Formula & Case & Functional & Remark & Result \\
\hline
cubic diamond (C) & substitutional zinc (Zn$_{C}$) & DD-RSH-CAM & - & d$_{NN}$(Zn–C) at q = -2 1.79 Å; magnitude of the Zn displacement from its lattice site for defect charge -2 0.00 Å \\
3C-SiC & zinc-on-silicon substitution (Zn$_{Si}$) & r²SCAN & this charge state isn't settled & d$_{NN}$(Zn–C) at q = 0 1.99 Å; magnitude of the Zn displacement from its lattice site for defect charge 0 0.05 Å \\